Compound  Case  Theory  Remark  Average magnitude of the ⁶⁷Zn quadrupole coupling constant C_Q over all Zn atoms [MHz]  Mean zinc-67 quadrupolar coupling magnitude C_Q for the 29 atoms with 4 oxygen nearest neighbours [MHz]  Mean zinc-67 quadrupolar coupling magnitude C_Q for the 7 atoms with 5 oxygen nearest neighbours [MHz]
amorphous gallium-zinc oxide (1:1 Ga:Zn)  36 Zn atoms, defect-free quenched configuration #8  LAK on r2SCAN geometries  such values missed their lab check; a learned potential made the glass  21.5  21.6  21.1